Q: What does PET-OMat-S (machine-learned potential) give for Mg3BeSTe3 (space group R3m)?
A: The cell volume per atom is 28.3 A^3/atom.

Q: What does DFT-PBEsol give for Hf3ZrCN3 (space group Immm)?
A: The incompressibility is 271 GPa.

Q: What does DFT-HSE06 give for LiKPdH2 (space group I4mm) (remark: doubtful: it includes the strain energy of another functional's geometry)?
A: The E_form is -0.33 eV atom⁻¹.

Task: estimate the GFN1-xTB (tight binding) result for ordered Sn0.375Ge0.625 (space group Amm2).
Answer: cell volume per atom 26.3 A^3/atom

Task: estimate the r2SCAN+SOC result for La3SbBiAs (space group C2/c) (pressurized to 0.5 GPa).
Answer: cell volume per atom 33.6 A^3/atom

Q: What does DFT-PBEsol give for ordered Mg0.4Cd0.4Zn0.2S (space group Cm)?
A: The cell volume per atom is 22.6 A^3/atom.

Q: What does DFT-HSE06 give for Mg3MnSe2Te2 (space group R3m) (remark: not the ground state)?
A: The largest atomic spin magnetic moment is 4.650 μ_B.

Task: estimate the DFT-HSE06 result for Li3InAl2Se6 (space group I-4).
Answer: theoretical energy band gap 3.37 eV

Task: estimate the DFT-PBEsol result for BaNiPF (space group P4/nmm).
Answer: incompressibility 77 GPa

Q: What does OFR2 give for ordered Sr0.5Ca1.5Cu (space group P4mm)?
A: The mean density of states in a window of roughly ±0.2 eV centred on EF is 0.915 states/eV per atom.

Q: What does DFT-r2SCAN give for PtGe (space group Imm2)?
A: The crystallographic density Dx is 11.67 g/cm³, the average nearest-neighbor distance ⟨dNN⟩ is 2.429 Å, the unit cell dimension a is 2.873 Å, the unit cell dimension b is 13.08 Å, the unit-cell parameter c is 8.111 Å and the average Pt-site bond length (4 nearest neighbors) is 2.502 Å.

Task: estimate the MACE-MPA-0 (machine-learned potential) result for HfTiLi2 (space group P4mm).
Answer: lowest q = 0 optical phonon frequency ν_opt (minus sign if imaginary) 124.0 cm⁻¹